Calculated properties

[evGW0@PBEsol] Rh2O3(II)-type indium sesquioxide: calculated electronic band gap = 1.91 eV [experiment: In2O3 (cubic bixbyite, Ia-3): band gap 2.9 eV (indirect)]
[MN15-L] Hf2CrN [Immm, no. 71], on the lattice of Hf2TiN: calculated electronic band gap = 0.00 eV
[PBEsol] SrHfO3 (strontium hafnium oxide) [Cmcm, no. 63], +1% biaxial strain in the (001) plane: lowest optical-branch frequency at the BZ center (negative for an imaginary mode) = -77.54 cm-1, mean high-frequency relative permittivity = 4.476, n_avg (long-wavelength limit, mean over directions) = 2.115
[PBEsol] Ru5Cu3 [P-6m2, no. 187]: calculated electronic band gap = 0.00 eV
[DD-r²SCANH] La2Y3LiS8 [P1, no. 1]: calculated electronic band gap = 3.15 eV
[LAK] SrCaN4 [C2], +2% uniaxial strain along [010], other dimensions held: D(E) averaged from about 0.2 eV below to about 0.2 eV above EF = 0.446 states/eV per atom
[PBEsol] Cs3F2Cl [P-3m1, no. 164]: lowest optical-branch frequency at the BZ center (negative for an imaginary mode) = 38.96 cm-1, mean high-frequency relative permittivity = 2.508, n_avg (long-wavelength limit, mean over directions) = 1.583, ne − no = 0.015
[rev-vdW-DF2] NbVTa2 [Fm-3m, no. 225]: D(E) averaged from about 0.2 eV below to about 0.2 eV above EF = 1.598 states/eV per atom, Fermi-surface average of vF = 4.526 10⁵ m/s
[mBEEF] TaNb2Mo3 [Cmmm]: D(E) averaged from about 0.2 eV below to about 0.2 eV above EF = 0.621 states/eV per atom
[PET-OMat-S (machine-learned potential)] ScHf2B6 [P6/mmm, no. 191]: Voigt–Reuss–Hill shear modulus = 233.4 GPa, modulus of elasticity (Hill average) = 517.6 GPa, elastic stiffness c11 = 562.0 GPa, elastic stiffness c12 = 36.88 GPa, elastic stiffness c13 = 92.91 GPa, elastic stiffness c33 = 422.5 GPa
[r²SCAN] Hf2ZrNb6Mo3 [Cmmm, no. 65]: atomic volume = 18.4 Å³ per atom
[HSE06] Sc2ZnSiO6 [R3, no. 146]: calculated electronic band gap = 5.76 eV
[PBEsol] Mn2IrGe [P4/mmm]: D(E) averaged from about 0.2 eV below to about 0.2 eV above EF = 0.583 states/eV per atom, Fermi-surface average of vF = 3.037 10⁵ m/s, degree of spin polarisation around EF = -41.31 %, Voigt–Reuss–Hill shear modulus = 102.4 GPa, modulus of elasticity (Hill average) = 266.9 GPa, elastic stiffness c11 = 319.4 GPa
[PET-OMat-S (machine-learned potential)] Cd5STe4 [I-4, no. 82], +1.12% shear strain between [001] and [110]: total energy per atom referenced to zero strain = 0.260 meV per atom, τ_shear = 0.219 GPa
[PBEsol] V6Mo [R-3, no. 148]: lowest optical-branch frequency at the BZ center (negative for an imaginary mode) = 160.9 cm-1
[r²SCAN] Ga4AsBi3 [I-42m, no. 121], on the lattice of Ga4AsSb3: mean NN distance = 2.520 Å, mean bond length between the Bi site and its 4 nearest neighbours = 2.668 Å